Simulation summary

[r2SCAN] orthorhombic ordered CoAs0.5P0.5 in #31: free-carrier plasma frequency = 3.69 eV, rms Fermi velocity ⟨v_F²⟩^(1/2) = 4.52 ×10⁵ m/s, ρ_0 × λ = 17.4 ×10⁻¹⁶ Ω m², lowest free-carrier plasma energy = 3.00 eV, Drude plasma energy (maximum over directions) = 4.20 eV, resistivity scaling figure of merit ρλ for the best axis = 13.2 ×10⁻¹⁶ Ω m²
[r2SCAN] tetragonal La3In2 in #127: free-carrier plasma frequency = 2.49 eV, rms Fermi velocity ⟨v_F²⟩^(1/2) = 2.84 ×10⁵ m/s, ρ_0 × λ = 25.2 ×10⁻¹⁶ Ω m², lowest free-carrier plasma energy = 2.34 eV, Drude plasma energy (maximum over directions) = 2.57 eV, resistivity scaling figure of merit ρλ for the best axis = 23.4 ×10⁻¹⁶ Ω m²
[r2SCAN] hexagonal close-packed Tc: free-carrier plasma frequency = 8.37 eV, rms Fermi velocity ⟨v_F²⟩^(1/2) = 6.54 ×10⁵ m/s, ρ_0 × λ = 4.88 ×10⁻¹⁶ Ω m², lowest free-carrier plasma energy = 7.66 eV, Drude plasma energy (maximum over directions) = 9.62 eV, resistivity scaling figure of merit ρλ for the best axis = 3.81 ×10⁻¹⁶ Ω m²
[r2SCAN] orthorhombic W5MnIr6 in #71: free-carrier plasma frequency = 4.15 eV, rms Fermi velocity ⟨v_F²⟩^(1/2) = 4.87 ×10⁵ m/s, ρ_0 × λ = 15.2 ×10⁻¹⁶ Ω m², lowest free-carrier plasma energy = 3.36 eV, Drude plasma energy (maximum over directions) = 5.20 eV, resistivity scaling figure of merit ρλ for the best axis = 9.20 ×10⁻¹⁶ Ω m²